First-principles data

PdCd3 in Pm-3m by DFT (r2SCAN) => density of states N(E) averaged over approximately EF ± 0.4 eV 0.307 states/eV per atom
GeO (germanium monoxide), 2D sheet by BLYP => calculated electronic band gap 2.89 eV
δ-tungsten mononitride(11-20) surface, 5.7 Å film by DFT-PBE (remark: doubtful: it includes the strain energy of another functional's geometry) => surface energy per unit area 2.01 J/m2
cubic dititanium carbide by SevenNet-0 (machine-learned potential) => volume per atom 13.4 Å³/atom
rhombohedral molybdenum disulfide, 2D sheet, 3 layers by PET-MAD-S 1.6+D3(BJ) (machine-learned potential) => cleaving energy 0.49 J/m2
Rh2Bi in Fm-3m, neutral rhodium vacancy, 24-atom cell, Rh-rich by DFT (r2SCAN) => formation enthalpy 0.06 eV
A15 Nb3Ga, lead on the gallium site, 1 in 8 by DFT-PBE => density of states N(E) averaged over approximately EF ± 0.4 eV 1.219 states/eV per atom
SnNbVS6 in Cm, neutral sulfur vacancy (next to 2 Nb and 1 Sn), 27-atom cell, from the pure elements by r2SCAN+D3(BJ) (remark: doubtful: it includes the strain energy of another functional's geometry) => formation enthalpy 1.78 eV
TaSi3C4 in P3m1, niobium on the tantalum site, 1 in 4 by DFT-PBE => a-axis length 3.153 Å, lattice constant c 10.67 Å, mean dopant–neighbour distance over the 4 closest atoms 2.079 Å, volumetric strain based on volume per atom -0.090 %
Sn2GeSi5 in R3m, Bi substituting for Si (next to 4 Si), 1 in 20 by PET-OMat-S (machine-learned potential) => substitutional energy 1.02 eV
CdZrO3 (cadmium zirconate) in R3c by MACE-MPA-0 (machine-learned potential) => bulk elastic modulus 159 GPa
Ba4ZrSnTi2O12 in Pmm2 by DFT-PBE (remark: doubtful: it includes the strain energy of another functional's geometry) => enthalpy of formation -2.88 eV atom⁻¹
Pt3Ag2 in C2/m by PET-MAD-S 1.6 (machine-learned potential) (remark: without LO-TO splitting) => highest Γ-point phonon frequency 185 cm^-1
ordered Ge0.5Si0.5O2(001) surface in P21, 14.3 Å film by DFT-PBE => E_vac − E_VBM 8.08 eV
MnP-type molybdenum monoarsenide(001) surface, 6.4 Å film by PW91 => calculated electronic band gap 0.00 eV
PtSeTe(11-20) surface in P3m1, 9.8 Å film by DFT-PBEsol => work function 4.74 eV
Hf2SnS6 in C2/m by PW91 => reciprocal of the direction-averaged inverse hole effective mass 0.632 m_0
ordered Cd0.25Mg0.5Hg0.25S0.25Te0.75 in Pmm2 by DFT-PBE => bulk elastic modulus 37 GPa
Pt12Pd2Au in C2/m by DFT-PBEsol (remark: doubtful: it includes the strain energy of another functional's geometry) => enthalpy of formation 0.02 eV atom⁻¹
Bi2Sb2Se3Te2S in Pm by PET-MAD-S 1.6+D3(BJ) (machine-learned potential) => enthalpy of formation -0.33 eV atom⁻¹
In2HfSiO7 in Cm by MACE-MPA-0+D3(BJ) (machine-learned potential) => volume per atom 13.8 Å³/atom
HfTaSe4 in P2/m, 2D sheet, 3 layers by DFT (LDA) => density of states N(E) averaged over approximately EF ± 0.2 eV 0.384 states/eV per atom
Si3Ge2Sn in Imm2, neutral germanium vacancy (next to 2 Ge and 2 Si), 30-atom cell by DFT-PBE => average displacement of first-nearest-neighbor atoms away from the defect site -0.602 Å, max. displacement of host atoms 2.128 Å
ScAlN2 in Pmmn, (010) surface, 6.5 Å film by DFT (r2SCAN) => calculated minimum direct band gap 1.671 eV
KYF4, (11-20) film, about 8 Å thick (on the ordered crystal's own axes) by DFT-PBE => electron affinity (EA) 1.23 eV
Sr2HfSiO6(110) surface in Fm-3m, 5.5 Å film by DFT (r2SCAN) => average nearest-neighbor distance ⟨dNN⟩ 1.915 Å, film thickness t from the outermost nuclear positions 5.613 Å, smallest interatomic separation 1.655 Å
Pt3S2Se4(010) surface in Cm, 7.4 Å film by DFT-PBE (remark: doubtful: it includes the strain energy of another functional's geometry) => surface energy per unit area 1.01 J/m2
YLuNi2Sb2 in P-4m2 by r2SCAN+rVV10 => volume per atom 20.4 Å³/atom
Hg3AsSe3SI in P63mc, sheet, 2 layers by r2SCAN+D3(BJ) => reciprocal of the direction-averaged inverse hole effective mass 0.506 m_0
RbLaF4(11-20) surface in R-3m, 4.2 Å film by DFT (LDA) => surface energy per unit area 0.45 J/m2
t-zirconia(100) surface, 7.2 Å film by RPBE => E_vac − E_VBM 5.51 eV
AgCu4Al5 in Cm, neutral silver antisite on the copper site (next to 2 Ag, 7 Al and 3 Cu), 30-atom cell, from the pure elements by DFT (r2SCAN) (remark: doubtful: it includes the strain energy of another functional's geometry) => formation enthalpy 0.68 eV